Computed values

LAK on r2SCAN geometries predicts that an O atom (bonded to 3 In; 3.96 Å from the defect) at interstitial H (charge -1; as a hydroxyl; nearest metals In at 2.5 Å, In at 2.7 Å, Ga at 2.9 Å, In at 3.0 Å and Ga at 3.0 Å) in low-density a-InGaZnO4 model with ρ = 5.53 g·cm⁻³ (remark: such values missed their lab check; a learned potential made the glass; it may ionize in a larger cell; metals trap two of the electrons, and in HSE06 such forms are almost never as stable as charge +1) has a ¹⁷O quadrupolar coupling constant C_Q of 4.21 MHz.